| formula | symmetry | theory | p-type doping limit above the valence-band top [eV] | n-type doping limit below the conduction-band bottom [eV] | lower doping limit [eV] |
|---|---|---|---|---|---|
| Zn5I2O12 | Pn-3, no. 201 | the study of doping limits (r²SCAN, against HSE06's band edges) | 1.33 | 0.26 | 0.26 |